Simulation summary

compound & space group & case & method & product of resistivity and electron mean free path along the c direction [10⁻¹⁶ Ω m²] \\
\hline
tetragonal IrCu & P4mm, #99 & - & r2SCAN & 15.22 \\
tetragonal Ta$_2$Se & P4/nmm, #129 & - & PBEsol & 25.22 \\
tetragonal MgLaPd$_2$Ge & I$\bar{4}$m2, #119 & - & r2SCAN & 27.53 \\
tetragonal BaAu$_2$B$_2$ & I4/mmm, #139 & in the unit cell of BaRh$_2$B$_2$ & PBEsol & 23.70 \\
IrO2 & P42/mnm & - & PBEsol & 15.18 \\
LaSn2Ge2 & P-3m1 & on the lattice of LaGa2Ge2 & r2SCAN & 11.74 \\
MoTaNb2C2 & P3m1 & - & r2SCAN & 15.61 \\
Sc3CuNi2 & P4/mmm & - & r2SCAN & 11.07 \\
hexagonal NbRuCu & P6$_3$/mmc, #194 & in the unit cell of NbRuIr & r2SCAN & 12.31 \\
tetragonal Ti$_3$Cu$_2$Al & P4/mmm, #123 & - & r2SCAN & 22.19 \\
tetragonal MgGa$_4$ & I4/m, #87 & - & r2SCAN & 7.203 \\
tetragonal ZrTiPd & P4/nmm, #129 & - & r2SCAN & 15.60 \\
NiCuIn4 & P4/mmm & on the lattice of NiAgIn4 & r2SCAN & 11.47 \\
HfTiTaN3 & I4mm & - & r2SCAN & 73.79 \\
Cu3ZnAl2 & P4/mmm & - & r2SCAN & 13.74 \\
trigonal LaAl$_2$B$_2$ & P$\bar{3}$m1, #164 & in the unit cell of LaAl$_2$C$_2$ & PBEsol & 13.63 \\
tetragonal BaAu$_2$Ge$_2$ & I4/mmm, #139 & - & r2SCAN & 13.75 \\
rhombohedral AgCu$_5$ & R32, #155 & - & PBEsol & 8.888 \\
trigonal CaMgPd$_2$Si$_2$ & P$\bar{3}$m1, #164 & in the unit cell of CaMgPd$_2$Ga$_2$ & PBEsol & 26.77 \\
rhombohedral Au$_5$In & R32, #155 & - & r2SCAN & 10.71 \\
rhombohedral Sr$_2$Pt$_3$Sn & R$\bar{3}$m, #166 & in the unit cell of Sr$_2$Rh$_3$Sn & r2SCAN & 8.690 \\
Zr2SiP3 & P-4m2 & - & r2SCAN & 74.89 \\
tetragonal Sc$_2$As & P4/nmm, #129 & - & r2SCAN & 90.73 \\
CaRh3SiGe & P-6m2 & - & r2SCAN & 6.718 \\
tetragonal TiNiSi$_4$ & P4/mmm, #123 & - & r2SCAN & 14.14 \\
tetragonal BaMgGaSn$_2$ & I$\bar{4}$m2, #119 & - & r2SCAN & 12.29 \\
rhombohedral Y$_2$Ru$_3$Cu & R$\bar{3}$m, #166 & - & r2SCAN & 19.89 \\
Al2Pt & I4/mcm & on the lattice of Al2Cu & PBEsol & 10.73 \\
Pt2Al3 & I4/mmm & on the lattice of Ru2Al3 & BEEF-vdW & 15.29 \\
tetragonal Pt$_5$Au & P4/mmm, #123 & - & PBEsol & 8.278 \\
hexagonal CaPtP & P6$_3$/mmc, #194 & - & r2SCAN & 80.81 \\
tetragonal LaRu$_2$GeP & I4mm, #107 & in the unit cell of SrRu$_2$GeP & r2SCAN & 11.61 \\